Calculated properties

Pb3SnS4 (space group C2/m), (010) surface, 10.4 Å film / r²SCAN / average nearest-neighbour interatomic distance 2.757 Å / film thickness measured between the outermost atomic centers 8.290 Å / minimum distance between any two atoms 2.603 Å
Y₂Sc₄Sn₃O₂ (space group I4/mmm, no. 139), (101) facet, t_film = 8.5 Å / r²SCAN / average nearest-neighbour interatomic distance 2.438 Å / film thickness measured between the outermost atomic centers 7.791 Å / minimum distance between any two atoms 2.175 Å
Pd₂Te (space group I4/mmm, no. 139), (001) facet, t_film = 16.5 Å / r²SCAN / average nearest-neighbour interatomic distance 2.671 Å / film thickness measured between the outermost atomic centers 14.53 Å / minimum distance between any two atoms 2.579 Å
FePtNi (space group C2), (001) surface, 10.6 Å film / r²SCAN / average nearest-neighbour interatomic distance 2.529 Å / film thickness measured between the outermost atomic centers 8.653 Å / minimum distance between any two atoms 2.436 Å
LuInO₃ (space group Pnma, no. 62), (001) facet, t_film = 10.8 Å / HSE / average nearest-neighbour interatomic distance 2.129 Å / film thickness measured between the outermost atomic centers 9.648 Å / minimum distance between any two atoms 2.089 Å
Ru₂CoNi (space group R3̄m, no. 166), (112̄0) facet, t_film = 6.5 Å / GGA-PBEsol / average nearest-neighbour interatomic distance 2.447 Å / film thickness measured between the outermost atomic centers 4.961 Å / minimum distance between any two atoms 2.398 Å
La2C2O (space group C2/c), (010) surface, 6.4 Å film / GGA-PBEsol / average nearest-neighbour interatomic distance 1.945 Å / film thickness measured between the outermost atomic centers 4.385 Å / minimum distance between any two atoms 1.290 Å
Nb₄RhPt₃ (space group P4/mmm, no. 123), (110) facet, t_film = 3.9 Å / r²SCAN / average nearest-neighbour interatomic distance 2.660 Å / film thickness measured between the outermost atomic centers 1.856 Å / minimum distance between any two atoms 2.642 Å
NbVSi (space group Pnma), (001) surface, 11.8 Å film / r²SCAN / average nearest-neighbour interatomic distance 2.493 Å / film thickness measured between the outermost atomic centers 10.22 Å / minimum distance between any two atoms 2.431 Å
TiMoC (space group R3m, no. 160), (112̄0) facet, t_film = 6.0 Å / r²SCAN / average nearest-neighbour interatomic distance 2.038 Å / film thickness measured between the outermost atomic centers 4.580 Å / minimum distance between any two atoms 2.012 Å
Mg₂CdZnO₄ (space group I4̄2m, no. 121), (100) facet, t_film = 11.8 Å / r²SCAN / average nearest-neighbour interatomic distance 1.955 Å / film thickness measured between the outermost atomic centers 11.43 Å / minimum distance between any two atoms 1.850 Å
Ca₄AuZn (space group P4/mmm, no. 123), (110) facet, t_film = 10.3 Å / r²SCAN / average nearest-neighbour interatomic distance 3.024 Å / film thickness measured between the outermost atomic centers 7.919 Å / minimum distance between any two atoms 2.970 Å
Hg₃STe₂ (space group Cmc2₁, no. 36), (100) facet, t_film = 13.4 Å / r²SCAN / average nearest-neighbour interatomic distance 2.641 Å / film thickness measured between the outermost atomic centers 11.58 Å / minimum distance between any two atoms 2.525 Å
Mg2NiSi (space group P63/mmc), (11-20) surface, 10.2 Å film / r²SCAN / average nearest-neighbour interatomic distance 2.502 Å / film thickness measured between the outermost atomic centers 8.779 Å / minimum distance between any two atoms 2.220 Å
Sn3PtS8 (space group P2/m), sheet, 2 layers / HSE06+D3 / average nearest-neighbour interatomic distance 2.476 Å / thickness between the outermost atoms 8.946 Å / average interlayer spacing 5.982 Å
V₄InC₂As (space group P6̄m2, no. 187), (112̄0) facet, t_film = 4.5 Å / r²SCAN / average nearest-neighbour interatomic distance 2.122 Å / film thickness measured between the outermost atomic centers 3.998 Å / minimum distance between any two atoms 1.929 Å
CaMg₅Se₆ (space group C2/m, no. 12), (010) facet, t_film = 11.7 Å / HSE / average nearest-neighbour interatomic distance 2.625 Å / film thickness measured between the outermost atomic centers 10.24 Å / minimum distance between any two atoms 2.584 Å
IrCo₂NiGa₄ (space group R3̄m, no. 166), (112̄0) facet, t_film = 10.3 Å / r²SCAN / average nearest-neighbour interatomic distance 2.475 Å / film thickness measured between the outermost atomic centers 8.554 Å / minimum distance between any two atoms 2.428 Å
dicalcium nitride, (112̄0)-oriented film, ca. 7 Å thick, outermost calcium exchanged for barium / GGA-PBEsol / average nearest-neighbour interatomic distance 2.321 Å / thickness between the outermost atoms 6.002 Å / shortest interatomic distance between a substituted site and the remainder of the film 2.367 Å
CoAg2Cu3 (space group P-3m1), (10-10) surface, 6.9 Å film / GGA-PBEsol / average nearest-neighbour interatomic distance 2.488 Å / film thickness measured between the outermost atomic centers 6.315 Å / minimum distance between any two atoms 2.312 Å
Fe2Co2Ni (space group R3m), (11-20) surface, 3.7 Å film / r²SCAN / average nearest-neighbour interatomic distance 2.337 Å / film thickness measured between the outermost atomic centers 2.485 Å / minimum distance between any two atoms 2.188 Å
ordered W₀.₂₅Mo₀.₇₅ (space group Fm3̄m, no. 225), (110) facet, t_film = 4.4 Å / r²SCAN / average nearest-neighbour interatomic distance 2.551 Å / film thickness measured between the outermost atomic centers 2.062 Å / minimum distance between any two atoms 2.549 Å
Sr₂Pd (space group Pnma, no. 62), (001) facet, t_film = 4.8 Å / r²SCAN / average nearest-neighbour interatomic distance 3.114 Å / film thickness measured between the outermost atomic centers 2.831 Å / minimum distance between any two atoms 3.114 Å
Sr₂CaMg₃, (110)-oriented film, ≈9-Å-thick layer with the outermost Ca substituted by Na, indices in the ordered crystal's lattice basis / GGA-PBEsol / average nearest-neighbour interatomic distance 3.392 Å / thickness between the outermost atoms 5.775 Å / shortest interatomic distance between a substituted site and the remainder of the film 3.357 Å
strontium peroxide (space group Cmcm, no. 63), (100) facet, t_film = 5.2 Å / HSE / average nearest-neighbour interatomic distance 1.800 Å / film thickness measured between the outermost atomic centers 3.745 Å / minimum distance between any two atoms 1.483 Å
Cs₄RhO₄ (space group I4/m, no. 87), (100) facet, t_film = 8.6 Å / HSE (remark: not the ground state) / average nearest-neighbour interatomic distance 2.318 Å / film thickness measured between the outermost atomic centers 8.099 Å / minimum distance between any two atoms 1.875 Å
TiTa8 (space group I4/mmm), (100) surface, 14.7 Å film / r²SCAN / average nearest-neighbour interatomic distance 2.794 Å / film thickness measured between the outermost atomic centers 12.79 Å / minimum distance between any two atoms 2.722 Å
MgPb4S4Se (space group Imm2), (100) surface, 8.1 Å film / r²SCAN / average nearest-neighbour interatomic distance 2.635 Å / film thickness measured between the outermost atomic centers 7.374 Å / minimum distance between any two atoms 2.389 Å
IrBiTe (space group P2₁3, no. 198), (001) facet, t_film = 9.8 Å / r²SCAN / average nearest-neighbour interatomic distance 2.624 Å / film thickness measured between the outermost atomic centers 8.262 Å / minimum distance between any two atoms 2.521 Å
HfNbAg (space group P4/nmm, no. 129), (100) facet, t_film = 5.1 Å / r²SCAN / average nearest-neighbour interatomic distance 2.803 Å / film thickness measured between the outermost atomic centers 3.515 Å / minimum distance between any two atoms 2.733 Å
Mg5In2Ga (space group I4/mmm), (100) surface, 4.5 Å film / r²SCAN / average nearest-neighbour interatomic distance 2.925 Å / film thickness measured between the outermost atomic centers 3.089 Å / minimum distance between any two atoms 2.774 Å
Ta₅Mo₂ (space group C2/m, no. 12), (001) facet, t_film = 14.3 Å / r²SCAN / average nearest-neighbour interatomic distance 2.703 Å / film thickness measured between the outermost atomic centers 13.04 Å / minimum distance between any two atoms 2.580 Å